Mo (Im-3m), ordered alloy with La substituting for 1 of 16 Mo atoms, Mo15La (Pm-3m), neutral cell, [100] uniaxial tension with lateral and shear stresses relaxed
functional: r²SCAN
true axial stress σt under 10.5% tensile strain: 24.0 GPa
true axial stress σt under 11.2% tensile strain: 23.8 GPa
true axial stress σt under 11.9% tensile strain: 23.6 GPa
true axial stress σt under 12.5% tensile strain: 23.0 GPa

tetragonal NbAl3 (I4/mmm), D0₂₂, uniaxial tension along [101], other stresses relaxed
functional: r²SCAN
true axial stress σt under 15% tensile strain: 22.5 GPa
true axial stress σt under 17.5% tensile strain: 23.0 GPa
true axial stress σt under 20% tensile strain: 22.3 GPa

cubic GaSb (F-43m), stretched along [211], otherwise unconstrained
functional: GGA-PBEsol
true axial stress σt under 1% tensile strain: 0.81 GPa
true axial stress σt under 2.5% tensile strain: 2.00 GPa
true axial stress σt under 5% tensile strain: 3.83 GPa
true axial stress σt under 7.5% tensile strain: 5.47 GPa
true axial stress σt under 10% tensile strain: 6.85 GPa
true axial stress σt under 12.5% tensile strain: 7.92 GPa

cubic BeTe (F-43m), stretched along [111], otherwise unconstrained
functional: RPBE
true axial stress σt under 1% tensile strain: 1.07 GPa
true axial stress σt under 2.5% tensile strain: 2.60 GPa
true axial stress σt under 5% tensile strain: 4.87 GPa
true axial stress σt under 7.5% tensile strain: 6.73 GPa
true axial stress σt under 10% tensile strain: 8.01 GPa
true axial stress σt under 12.5% tensile strain: 8.49 GPa

hexagonal VSi2 (P6222), C40 phase, under uniaxial tensile stress along [0001]
functional: RPBE
true axial stress σt under 1% tensile strain: 3.76 GPa
true axial stress σt under 2.5% tensile strain: 8.89 GPa
true axial stress σt under 5% tensile strain: 16.1 GPa
true axial stress σt under 7.5% tensile strain: 21.7 GPa
true axial stress σt under 10% tensile strain: 26.2 GPa
true axial stress σt under 12.5% tensile strain: 29.6 GPa

cubic Pt (Fm-3m), stretched along [100], otherwise unconstrained
functional: GGA-PBEsol
remark: sensitive to the electronic smearing; past the first instability in r2SCAN
true axial stress σt under 7.5% tensile strain: 11.8 GPa
true axial stress σt under 10% tensile strain: 15.4 GPa
true axial stress σt under 12.5% tensile strain: 19.3 GPa
true axial stress σt under 15% tensile strain: 23.0 GPa
true axial stress σt under 17.5% tensile strain: 26.2 GPa
true axial stress σt under 20% tensile strain: 28.4 GPa

AlN (F-43m), in tension along [110], other stresses relaxed
functional: RPBE
true axial stress σt under 15% tensile strain: 28.0 GPa
true axial stress σt under 17.5% tensile strain: 29.7 GPa
true axial stress σt under 19.3% tensile strain: 30.0 GPa
true axial stress σt under 20% tensile strain: 29.9 GPa
true axial stress σt under 21.2% tensile strain: 29.5 GPa

Ga2O3 (R-3c), corundum-type structure, in tension along [2-1-10], other stresses relaxed
functional: RPBE
true axial stress σt under 1% tensile strain: 2.41 GPa
true axial stress σt under 2.5% tensile strain: 5.86 GPa
true axial stress σt under 5% tensile strain: 11.0 GPa
true axial stress σt under 7.5% tensile strain: 15.1 GPa
true axial stress σt under 8.8% tensile strain: 16.6 GPa
true axial stress σt under 10% tensile strain: 17.5 GPa

cubic SiC (F-43m), uniaxial strain ⊥ (110), zero transverse strain
functional: GGA-PBEsol
true axial stress σt under 18% tensile strain: 51.9 GPa
true axial stress σt under 21% tensile strain: 54.4 GPa
true axial stress σt under 24% tensile strain: 55.6 GPa
true axial stress σt under 27% tensile strain: 55.7 GPa
true axial stress σt under 30% tensile strain: 55.0 GPa
true axial stress σt under 33% tensile strain: 53.8 GPa

cubic ZnSe (F-43m), stretched along [110], otherwise unconstrained
functional: GGA-PBEsol
true axial stress σt under 1% tensile strain: 0.78 GPa
true axial stress σt under 2.5% tensile strain: 1.89 GPa
true axial stress σt under 5% tensile strain: 3.57 GPa
true axial stress σt under 7.5% tensile strain: 5.06 GPa
true axial stress σt under 10% tensile strain: 6.35 GPa
true axial stress σt under 12.5% tensile strain: 7.42 GPa

ZrAl3 (I4/mmm), D023 structure, in tension along [110], other stresses relaxed
functional: RPBE
true axial stress σt under 1% tensile strain: 2.06 GPa
true axial stress σt under 2.5% tensile strain: 4.81 GPa
true axial stress σt under 5% tensile strain: 8.58 GPa
true axial stress σt under 7.5% tensile strain: 11.4 GPa
true axial stress σt under 10% tensile strain: 13.3 GPa
true axial stress σt under 12.5% tensile strain: 14.6 GPa

TiN (Fm-3m), ordered alloy with Si substituting for 1 of 8 N atoms, neutral Ti8N7Si cell of symmetry Fm-3m, in tension along [100], other stresses relaxed
functional: RPBE
true axial stress σt under 1% tensile strain: 3.94 GPa
true axial stress σt under 2.5% tensile strain: 9.04 GPa
true axial stress σt under 5% tensile strain: 15.7 GPa
true axial stress σt under 7.5% tensile strain: 20.3 GPa
true axial stress σt under 10% tensile strain: 23.2 GPa
true axial stress σt under 12.5% tensile strain: 24.4 GPa